DFT results

the IrPtGe₂(010) surface (space group Pmc2₁) (18.8 Å film) was studied in DFT (PBE), where its work function equals 4.73 eV.
the Fe₂O₃(0001) surface (space group R-3c) (8.8 Å film) was studied in DFT (PBEsol), where its work function equals 3.74 eV. Experiment gives Fe2O3 (α, R-3c) a work function of 5.4 eV (single crystal, (0001) face, polished and annealed).
Within r2SCAN+D4, the ordered In₀.₅Al₀.₅N(11-20) surface (space group R-3m) (6.2 Å film) (remark: doubtful) is found to have a work function of 4.75 eV.
Within optB88-vdW, the NiAl₂(010) surface (space group P2₁/m) (5.6 Å film) is found to have a work function of 4.08 eV.
Within DFT (PBEsol), the ordered W₀.₅Mo₀.₅N(11-20) surface (space group P3m1) (8.7 Å film) is found to have a work function of 4.24 eV.
the BaPb₃(0001) surface (space group R-3m) (22.9 Å film) was studied in DFT (PBE), where its work function equals 3.16 eV.
Within DFT (PBEsol), the (110) surface of CrFeNiCu (space group P4mm) (5.2 Å film) (remark: doubtful) is found to have a work function of 4.59 eV.
Within RPBE, the CoAl₂(001) surface (space group P2/m) (19.0 Å film) is found to have a work function of 4.12 eV.
Within DFT (PBE), the rock-salt HfN(001) surface (space group Fm-3m) (9.1 Å film) is found to have a work function of 2.30 eV. Measurements on HfN (Fm-3m) find a work function of 3.7 eV.
The (010) surface of Nb2SC (space group Imm2) (4.8 Å film) was studied in BLYP, where its work function equals 3.79 eV.
Within DFT (PBEsol), the AuCuIn₄(100) surface (space group I422) (13.6 Å film) is found to have a work function of 4.13 eV.
Within WC, the W₂Ag(001) surface (space group Fmmm) (20.8 Å film) is found to have a work function of 5.51 eV.
The (010) surface of MoP2 (space group Cmc21) (16.8 Å film) was studied in WC, where its work function equals 4.84 eV.
Within DFT-LDA, the ScVGe₄(110) surface (space group F222) (6.6 Å film) is found to have a work function of 4.59 eV.
Within optB88-vdW, the (101) surface of RhPb2 (space group I4/mcm) (11.0 Å film) is found to have a work function of 4.12 eV.
the NiP(010) surface (space group Pbca) (10.3 Å film) was studied in DFT (PBEsol), where its work function equals 5.13 eV.
the WRuN(100) surface (space group P4/nmm) (7.1 Å film) was studied in PBE+rVV10L, where its work function equals 4.69 eV.
A (10-10) film of WMoGe2 (about 8 Å thick) was studied in DFT (PBEsol), where its work function equals 4.48 eV.
the CoNiAl(11-20) surface (space group P3m1) (3.9 Å film) was studied in DFT (PBEsol), where its work function equals 4.29 eV.
A 2D slab of ZrSnS₂Se₂ (space group Pm) (1 layer) was studied in HSE06 hybrid DFT (remark: doubtful), where its work function equals 6.16 eV.
Within DFT (PBEsol), the In₆Sn(100) surface (space group C2/m) (11.2 Å film) is found to have a work function of 4.01 eV.
The (100) surface of monoclinic CoGe (space group C2/m) (17.1 Å film) was studied in DFT-LDA, where its work function equals 4.33 eV.
the WOS(100) surface (space group Cmmm) (10.4 Å film) was studied in PW91, where its work function equals 4.61 eV.
Within DFT (PBEsol), the ScTaGaAl(110) surface (space group Pmm2) (4.7 Å film) is found to have a work function of 4.02 eV.
the LuNi₂B₂C(100) surface (space group I4/mmm) (3.4 Å film) was studied in DFT (PBEsol), where its work function equals 4.62 eV.
Within optB86b-vdW, the (100) surface of WHfO4 (space group Pmmm) (7.6 Å film) is found to have a work function of 3.75 eV.
Within DFT-LDA, the Mn₂AlAs(100) surface (space group P2₁) (14.1 Å film) is found to have a work function of 4.31 eV.
Within PBE+D3(BJ), a sheet of Ta2PdS6 (space group C2/m) (1 layer) is found to have a work function of 5.48 eV.
Within DFT (PBE), the NaScPd₂(110) surface (space group P4/mmm) (4.6 Å film) is found to have a work function of 3.25 eV.
Within optB88-vdW, the PtPb₄(001) surface (space group Ccce) (13.4 Å film) is found to have a work function of 3.90 eV.
Within DFT-LDA, the Ag₂CuSn(010) surface (space group P2₁/m) (4.5 Å film) is found to have a work function of 4.78 eV.
Within DFT-LDA, a neutral S vacancy defect (site 2 of 3) in a sheet of PdNb₂S₆ (27-atom cell) is found to have a work function of 5.90 eV.